BaCuTe2S4 (I-42m, no. 121) | DFT (r2SCAN) | reflectance (450 nm) 30 % | reflectance (550 nm) 31 % | reflectance (633 nm) 42 % | reflectance (650 nm) 44 %
lithium peroxide (Immm, no. 71) | r²SCAN + SOC | valence spin splitting 0.00 meV | valence spin splitting coefficient α 0.00 eV Å | conduction spin splitting 0.00 meV | conduction spin splitting coefficient α 0.00 eV Å
CsScP2Se3S4 (C2, no. 5) | r²SCAN+rVV10 | mean Bader basin volume (Cs) 38.2 Å³ | mean Bader basin volume (Sc) 10.5 Å³ | mean Bader basin volume (P) 12.2 Å³ | mean Bader basin volume (Se) 33.6 Å³ | mean Bader basin volume (S) 31.8 Å³
RbCd3Cl7 (C2/m, no. 12) | r²SCAN+rVV10 | electron density of states mass 0.39 m_e | effective density of conduction states at 300 K 6.2e+18 per cm³ | distance to the next conduction band 2.14 eV | hole mass 2.1 m_e | hole density of states mass 4.0 m_e | effective density of valence states at 300 K 2e+20 per cm³